Calculated properties

a-In-Ga-O (cation ratio In:Ga = 1:5), Ga atom (bonded to 5 O; 3.36 Å from the defect) at interstitial H (charge -1; as H on metal; nearest metals Ga at 1.5 Å, Ga at 2.2 Å, Ga at 2.6 Å, Ga at 3.2 Å and Ga at 3.3 Å) by r2SCAN meta-GGA (remark: such values missed their lab check; a learned potential made the glass; usually not the lowest form at this charge) => ⁷¹Ga quadrupole coupling constant (C_Q) 18.1 MHz, asymmetry parameter of the nuclear quadrupole interaction 0.06
a-Ga-Zn-O (cation ratio Ga:Zn = 5:1), Ga atom (bonded to 4 O; 2.31 Å from the defect) at interstitial H (charge +1; as a hydroxyl; nearest metals Ga at 2.3 Å, Ga at 2.5 Å, Zn at 2.6 Å, Ga at 2.6 Å and Zn at 3.1 Å) by r2SCAN meta-GGA (remark: such values missed their lab check; a learned potential made the glass) => ⁷¹Ga quadrupole coupling constant (C_Q) -24.3 MHz, asymmetry parameter of the nuclear quadrupole interaction 0.56